Crystal	Symmetry	Case	Functional	Calculated minimum direct band gap [eV]
tin silicide SnSi4	Cm, #8	+0.5% biaxial strain in the (010) plane	DFT (PBE)	0.497